First-principles data

TiGaAl2(101) slab (No. 139) / r2SCAN / surface energy 1.74 J/m²
Au6InAl2 (No. 139) / r2SCAN+rVV10, harmonic / lowest optical phonon at Γ (negative if imaginary) by r2SCAN 22 cm⁻¹ / highest phonon at Γ without the LO shift by r2SCAN 229 cm⁻¹ / lowest phonon among the waves that double the cell (negative if imaginary) by r2SCAN -24 cm⁻¹ / most imaginary phonon (negative, or 0 if there is none) by r2SCAN -24 cm⁻¹ / top of the phonon spectrum by r2SCAN 251 cm⁻¹
KIn5S7 (P21/m) / r2SCAN / shear modulus 24 GPa / Young's modulus 60 GPa
GeAs2Te4 (No. 166), interstitial Ge (Ge_i) / the study of a defect in DD-RSH-CAM (in r2SCAN+rVV10's lattice) / defect's donor level by DD-RSH-CAM, below the conduction-band bottom 0.03 eV / defect's deepest level by DD-RSH-CAM, from the nearer band edge 0.04 eV